Within r²SCAN+D4, C₂NSCl₂F in P2₁2₁2₁ is found to have a density of 1.91 g/cm³ and an energy above competing phases of 315 meV/atom.
Within r²SCAN, Ba₂Cd(BO₃)₂ in R3̄m is found to have a density of 5.61 g/cm³, an energy above competing phases of 8 meV/atom and a cohesive energy of 5.83 eV/atom.
Be₁₀O₇N₂ in R3m was studied in GGA-PBE, where its density equals 2.87 g/cm³, its energy above competing phases equals 29 meV/atom and its cohesive energy equals 5.93 eV/atom.
PaTcP in P63/mmc was studied in GGA-PBEsol, where its density equals 11.33 g/cm³ and its states at Fermi level equals 1.17 per eV per atom.